First-principles data

At the r2SCAN+rVV10 level, the etch step (*Si)(*SiH)2SiCl + HF(g) → (*Si)(*SiH)SiClF + *SiH2 (HF breaking the Si-Si chain bond) on Si(110), with one H on each top Si atom (1.25 nm² cell) shows an outward dipole moment of the cell at the TS relative to the unreacted surface of -0.13 e Å, a q_Hirshfeld(reacting F, TS) of -0.19 e, a q_Hirshfeld(reacting H, TS) of 0.02 e and a shift in the cell's outward dipole moment in the adsorbed-product state, referenced to the surface before the step of -0.08 e Å.

At the r2SCAN+rVV10 level, the etch step (*O)3Si(CH3) + HCl(g) → (*O)2SiCl(CH3) + *OH (HCl breaking the Si-O back bond) on α-cristobalite SiO2(101) with 4.9 Si-CH3 per nm² (1.63 nm² cell) shows a shift in the cell's outward dipole moment in the adsorbed-product state, referenced to the surface before the step of -0.19 e Å.